According to DFT-LDA, cubic perovskite F3MnTl (uniaxial strain ∥ [001]: +2.25%) has a mean electron effective mass of 0.47 m_e.
According to DFT-LDA, B2GaN4Sc (Cm) (in the unit cell of GaAlB2N4) has a theoretical smallest direct gap of 2.390 eV.
According to r2SCAN meta-GGA, AlB2-type MgB2 (P6/mmm) (+3% uniaxial strain along [1-100]) has a lowest optical phonon at the zone centre (negative if imaginary) of 324.0 cm⁻¹.
At the GGA-PBE level, O3SiZn (C2/m) (remark: doubtful) shows a hole mass (harmonic mean over directions) of 1.139 m_e.